Calculated properties

At the DFT-PBE level, Ti3Ga (P4/mmm) shows a formation energy of -0.22 eV/atom. At the DFT-PBE level, Ga2Pd3Ti3B (#38) (remark: doubtful: it includes the strain energy of another functional's geometry) shows a formation energy of -0.47 eV/atom. At the PET-MAD-S 1.6 (machine-learned potential) level, ordered In0.2Ga0.8P0.4Sb0.6 (#160) shows a formation energy of -0.28 eV/atom. At the DFT-r2SCAN level, ordered HfSi0.875Ge0.125 (#12) (remark: doubtful: it includes the strain energy of another functional's geometry) shows a formation energy of -0.45 eV/atom.